DFT results

* a-Al2O3 with an areal fluorine density of 7.2×10¹⁴ cm⁻², reaction Al(C2H5)2* + F* → Al vacancy + AlF(C2H5)2(g) at a top Al atom (originally bonded to 2 O and 2 F), A = 1.11 nm² per surface cell: r2SCAN+rVV10 (remark: not checked against measurements; a state may be metastable; one patch of a glass that a learned potential made; the surface is metastable, as it has a lower form) E_des of the etch product 2.87 eV
* chlorinated (-111) facet of m-HfO2 carrying 9.2 Cl per square nanometre, reaction Hf(SCH3)2* + 2 Cl* → Hf vacancy + HfCl2(SCH3)2(g) at a top Hf atom (originally bonded to 4 O and 3 Cl), A = 1.31 nm² per surface cell: r2SCAN+rVV10 (remark: not checked against measurements; includes the strain of a crowded layer; may include a rearrangement of the surface) E_des of the etch product 2.46 eV
* amorphous AlF3, reaction AlBr3* → Al vacancy + AlBr3(g) at a top Al atom (originally bonded to 5 F), 1.39 nm² cell: RPBE//r2SCAN+rVV10 (remark: not checked against measurements; a state may be metastable; one site of one small amorphous model) E_des of the etch product 0.84 eV
* non-crystalline HfF4, reaction Hf(C2H5)3* + F* → Hf vacancy + HfF(C2H5)3(g) at a top Hf atom (originally bonded to 6 F), A = 1.39 nm² per surface cell: r2SCAN+rVV10 (remark: not checked against measurements; one site of one small amorphous model) E_des of the etch product 2.79 eV